Within r2SCAN, Ta2NbRu3 (P4/mmm) is found to have a real part of the dielectric constant at a wavelength of 633 nm of 7.6 and an Im(ε) at 633 nm of 26.
Ca₃LaAl₈ (P3m1, trigonal) was studied in r2SCAN, where its interband part of Im ε(ω) at a photon energy of 0.5 eV equals 111, its interband part of Im ε(ω) at a photon energy of 0.75 eV equals 67, its interband part of Im ε(ω) at a photon energy of 1 eV equals 36, its interband part of Im ε(ω) at a photon energy of 1.25 eV equals 26, its interband part of Im ε(ω) at a photon energy of 1.5 eV equals 24 and its interband part of Im ε(ω) at a photon energy of 2 eV equals 22.
C9H12N2O (P21) was studied in r²SCAN+rVV10, where its E_f equals -0.20 eV/atom.
Within r2SCAN, Ir₃Te₄S₂ (C2/m, monoclinic) is found to have a bulk resistivity times mean free path along the axis where the product is largest of 224 ×10⁻¹⁶ Ω m².
NaYZnSe₃ (P2₁/m, monoclinic) was studied in r²SCAN+rVV10 shifted to the HSE06 gap, where its photon energy hν at the 1 per micron onset of direct absorption equals 3.32 eV, its calculated onset–gap separation (E_onset − E_gap) equals 0.50 eV, its photon energy hν at the 10 per micron onset of direct absorption equals 3.66 eV, its direct-transition absorption coefficient α(589 nm) equals 0.00 per μm and its theoretical maximum power conversion efficiency of a 0.5 μm thick solar cell from direct absorption equals 2.1 %.
Within r2SCAN, Rb₃Pr₂PmO₆ (C2/m, monoclinic) is found to have an average Bader volume of Rb of 24.6 Å^3, an average Bader volume of Pr of 18.1 Å^3, an average Bader volume of Pm of 16.8 Å^3 and an average Bader volume of O of 17.0 Å^3.
Within r2SCAN, SrMgPd₂Ge₂ (P3̄m1, trigonal) is found to have an average Bader volume of Sr of 20.0 Å^3, an average Bader volume of Mg of 5.6 Å^3, an average Bader volume of Pd of 24.0 Å^3 and an average Bader volume of Ge of 23.7 Å^3.
ScZrFeSi₂ (C2/m, monoclinic) was studied in r2SCAN, where its E_f equals -0.76 eV/atom.
Within r2SCAN, Y₃Ir₂Al₃ (Pnma, orthorhombic) is found to have a bulk resistivity times mean free path along the axis where the product is largest of 38.9 ×10⁻¹⁶ Ω m².
BiIn₂CrS₆ (P2₁/m, monoclinic) was studied in r²SCAN+rVV10, where its E_f equals -0.64 eV/atom.
KCuZrTe₂S (Cmcm, orthorhombic) was studied in r²SCAN+rVV10, where its real part of the dielectric constant at a wavelength of 633 nm equals 14 and its Im(ε) at 633 nm equals 7.2.
K₂PaWO₆ (Fm3̄m, cubic) was studied in r2SCAN, where its 450 nm reflectance equals 10 %, its 550 nm reflectance equals 8 %, its 633 nm reflectance equals 6 % and its 650 nm reflectance equals 7 %.
LuB₂C (Pbam, orthorhombic) was studied in r2SCAN, where its density of states at the Fermi level equals 0.18 per eV per atom.
Within r2SCAN, Y₃Co₇Ga₂ (R3̄m, rhombohedral) is found to have a magnetic moment of 0.00 μB/atom.
Within r²SCAN + spin-orbit coupling, InTiF₅ (Immm, orthorhombic) is found to have an energy separation of the spin-split valence bands of 0.00 meV, a valence-band linear Rashba/Dresselhaus spin-splitting coefficient of 0.00 eV Å, a spin splitting of the conduction band of 0.00 meV and a spin-splitting parameter α of the conduction band of 0.00 eV Å.
HfVN (P4/nmm, tetragonal) was studied in r2SCAN, where its spectral position of the reflectivity minimum equals 540 nm and its dip reflectivity R_dip equals 40 %.